DFT results

DFT-r2SCAN gives BaScO$_{3}$ in Pm-3m, #221 a density of 5.25 g cm⁻³, an E$_{compound}$ − E$_{competing}$ phases of 101 meV/atom, a cohesive energy of 5.96 eV atom⁻¹ and a N(E$_{F}$) of 0.69 per eV per atom. r2SCAN+rVV10 predicts that Zr$_{2}$ZnSb$_{3}$ in P-4m2, #115 has a net spin moment of 0.00 Bohr magnetons per atom. r2SCAN+D4 gives 1T-HfTe$_{2}$ in P-3m1, #164 a net spin moment of 0.00 Bohr magnetons per atom. Ziman's formula (on r2SCAN's electron-phonon coupling, with PBEsol's spin-orbit correction) predicts that AuPb$_{2}$Sn in I-42m, #121 has a temperature coefficient of the phonon-limited resistivity at 300 K (r2SCAN, with any spin-orbit correction) of 0.336 % per K.